GGA-PBEsol run on GaRuU (P-62m), +0.75% uniaxial strain along [0001] finished: density of states within about 0.2 eV of the Fermi energy = 1.791 states/eV per atom, near-E_F spin polarization = 51.33 %, maximum atom-resolved spin moment = 1.297 μB, E_strain = 0.179 meV per atom, uniaxial stress (+ tensile, − compressive) = 0.814 GPa
WC run on ZnCuPtSr (R3m) finished: density of states within about 0.2 eV of the Fermi energy = 0.362 states/eV per atom, average v_F = 6.190 10⁵ m/s
optB88-vdW run on Cu4NiCo5 (P3m1) finished: density of states within about 0.2 eV of the Fermi energy = 0.921 states/eV per atom, near-E_F spin polarization = -62.22 %, maximum atom-resolved spin moment = 1.571 μB
WC run on Cu4AgPt3 (P2/m) finished: density of states within about 0.2 eV of the Fermi energy = 0.399 states/eV per atom
HSEsol run on Cu2Rh3Ba (P6/mmm) finished: density of states within about 0.2 eV of the Fermi energy = 0.678 states/eV per atom, arithmetic mean of the Voigt and Reuss shear moduli = 50.53 GPa, Hill Young's modulus E_H = 135.0 GPa, elastic constant C11 = 195.2 GPa, elastic constant C12 = 120.1 GPa, elastic constant C13 = 96.76 GPa
HSE run on Fe3CuSi4 (R3) finished: density of states within about 0.2 eV of the Fermi energy = 0.132 states/eV per atom, near-E_F spin polarization = 94.76 %, maximum atom-resolved spin moment = 1.248 μB
rSCAN run on Al4BN4Sb (R3m) finished: density of states within about 0.2 eV of the Fermi energy = 0.098 states/eV per atom
AM05 run on MoTa4Ti (F-43m) finished: density of states within about 0.2 eV of the Fermi energy = 1.271 states/eV per atom
r2SCAN+rVV10 run on CdSnSeTe (Amm2) finished: density of states within about 0.2 eV of the Fermi energy = 0.305 states/eV per atom, average v_F = 6.826 10⁵ m/s
r2SCAN+D3(BJ) run on W2ReSSe5 (Cm), +1.5% biaxial strain in the (001) plane finished: density of states within about 0.2 eV of the Fermi energy = 0.482 states/eV per atom, E_strain = 4.718 meV per atom, average in-plane stress (σ_xx + σ_yy)/2 (tensile > 0) = 2.572 GPa
r²SCAN run on PtRhTa2 (Cmmm) finished: density of states within about 0.2 eV of the Fermi energy = 0.638 states/eV per atom, average v_F = 6.011 10⁵ m/s, arithmetic mean of the Voigt and Reuss shear moduli = 108.1 GPa, Hill Young's modulus E_H = 285.1 GPa, VRH Poisson's ratio = 0.319, aggregate compressional wave velocity V_P = 4.859 km s⁻¹
MS0 run on Ga2ZnCu (Cmcm), -3% biaxial strain in the (010) plane, other dimensions held finished: density of states within about 0.2 eV of the Fermi energy = 0.232 states/eV per atom
PBEsol+SOC run on Pt3LaGe (P4mm) finished: density of states within about 0.2 eV of the Fermi energy = 0.546 states/eV per atom
r²SCAN run on RuCo3Eu2Si4 (C222) finished: density of states within about 0.2 eV of the Fermi energy = 0.808 states/eV per atom, near-E_F spin polarization = 55.73 %, maximum atom-resolved spin moment = 6.708 μB
BEEF-vdW run on NbSnPtSe6 (R3), on the lattice of NbSnPtS6 finished: density of states within about 0.2 eV of the Fermi energy = 0.480 states/eV per atom
r²SCAN run on TiNb8 (I4/mmm) finished: density of states within about 0.2 eV of the Fermi energy = 1.488 states/eV per atom
HSE run on Sn2Rh2YMg (P-3m1), on the lattice of MgYRh2Ge2 finished: density of states within about 0.2 eV of the Fermi energy = 0.319 states/eV per atom, arithmetic mean of the Voigt and Reuss shear moduli = 65.80 GPa, Hill Young's modulus E_H = 175.0 GPa, elastic constant C11 = 315.9 GPa, elastic constant C12 = 153.9 GPa, elastic constant C13 = 126.3 GPa
r²SCAN run on W3Ta5 (Im-3m) finished: density of states within about 0.2 eV of the Fermi energy = 0.889 states/eV per atom
HSE12s run on Ti3MoAl2 (P4/mmm) finished: density of states within about 0.2 eV of the Fermi energy = 0.372 states/eV per atom
OFR2 run on PdMn5 (P-62m) finished: density of states within about 0.2 eV of the Fermi energy = 1.344 states/eV per atom
rev-vdW-DF2 run on NbW2S5Te (Cm), -0.5% biaxial strain in the (010) plane finished: density of states within about 0.2 eV of the Fermi energy = 0.395 states/eV per atom, E_strain = 0.490 meV per atom, average in-plane stress (σ_xx + σ_yy)/2 (tensile > 0) = -0.626 GPa
r²SCAN run on Co7Pd2 (P-62m) finished: density of states within about 0.2 eV of the Fermi energy = 0.832 states/eV per atom, near-E_F spin polarization = -69.86 %, arithmetic mean of the Voigt and Reuss shear moduli = 22.86 GPa, Hill Young's modulus E_H = 66.10 GPa, elastic constant C11 = 271.8 GPa, elastic constant C12 = 208.5 GPa
BLYP run on Pd2Ni2SbAs (P4mm) finished: density of states within about 0.2 eV of the Fermi energy = 0.754 states/eV per atom
PBEsol+SOC run on AuUC2 (P4/nmm) finished: density of states within about 0.2 eV of the Fermi energy = 1.196 states/eV per atom, maximum atom-resolved spin moment = 1.008 μB, magnitude of the largest atomic orbital magnetic moment = 1.519 μB